Calculated properties

Crystal; System; Method; Remark; Film energy relative to the polar orthorhombic phase (Pca2_1) film [meV per formula unit]
P21/c HfO2 with 6.25% of the cations replaced by Y, charge-balanced by O vacancies at 1.56% site concentration; clamped to the polar phase's (111) plane at +1% biaxial strain, in its own lowest orientation, one quasi-random Hf30Y2O63 cell; DFT (LDA); not checked against measurements; 29.0
P21/c ZrO2 with 6.25% of the cations replaced by In, charge-balanced by O vacancies at 1.56% site concentration; clamped to the polar phase's (001) plane at -2% biaxial strain, in its own lowest orientation, one quasi-random Zr30In2O63 cell; r²SCAN+rVV10; not checked against measurements; -25.0
Hf0.5Zr0.5O2 (Pca2₁) doped with Sn at 6.25% of the cation sublattice; clamped to the polar phase's (111) plane at 0% biaxial strain, in its own lowest orientation, one quasi-random Hf15Zr15Sn2O64 cell; DFT (PBEsol); not checked against measurements; 0.0
antipolar orthorhombic (Pbca) HfO2 with Y on 12.5% of the cation sites and compensating vacancies on 3.12% of the O sites; clamped to the polar phase's (001) plane at +2% biaxial strain, in its own lowest orientation, one quasi-random Hf28Y4O62 cell; DFT (LDA); not checked against measurements; -20.1
polar orthorhombic (Pca21) HfO2 with La on 6.25% of the cation sites and compensating vacancies on 1.56% of the O sites; clamped to the polar phase's (001) plane at 0% biaxial strain, in its own lowest orientation, one quasi-random Hf30La2O63 cell; DFT (PBEsol); not checked against measurements; 0.0
monoclinic (P21/c) Hf0.5Zr0.5O2 with Er on 6.25% of the cation sites and compensating vacancies on 1.56% of the O sites; clamped to the polar phase's (111) plane at 0% biaxial strain, in its own lowest orientation, one quasi-random Hf15Zr15Er2O63 cell; HSE06 on r²SCAN+rVV10 geometries; "not checked against measurements; the monoclinic phase is strongly distorted"; 15.2
Al,Nb-codoped polar orthorhombic HfO2 (Pca2₁) with 6.25% Al and 6.25% Nb on the cation sites; clamped to the polar phase's (001) plane at -2% biaxial strain, in its own lowest orientation, one quasi-random Hf28Al2Nb2O64 cell; r²SCAN+rVV10; not checked against measurements; -13.5
antipolar orthorhombic (Pbca) ZrO2 doped with 3.12 cat.% Be, charge-compensated by oxygen vacancies on 1.56% of the O sites; clamped to the polar phase's (111) plane at -2% biaxial strain, in its own lowest orientation, one quasi-random Zr31BeO63 cell; r²SCAN+rVV10; not checked against measurements; -26.8